Computed values

Crystal, System, Theory, Remark, Isotropic ¹³⁹La hyperfine coupling a [MHz], Axial ¹³⁹La hyperfine coupling b (A∥ = a + 2b) [MHz]
hexagonal lanthanum sesquioxide, "Co at the La position, charge +3, spin 5/2, about Cs symmetry, nucleus: La with 7 O at 2.34 to 2.72 Å, 3.99 Å from the atom with the most spin, mean of 2 alike", DD-PBE0 on HSE06 geometries, "hardly checked against measurements for such a metal; a lower, rearranged state exists; the isotropic part lacks core polarization", 3.58, 1.05